First-principles data

r2SCAN predicts that Hg1 S1 Se1 Zn1 (P3m1, #156) (pressure: 1.5 GPa) has a hole mass (harmonic mean over directions) of 0.216 m_e.
rVV10 gives rock-salt SiC (Fm-3m) a density of 3.933 g/cm³, a mean distance to the nearest neighbour of 2.038 Å, a lattice constant a of 4.076 Å and a shortest distance from Si to another atom of 2.038 Å. As measured, SiC (phase not stated) has a density of 3.2 g/cm³ (fibre).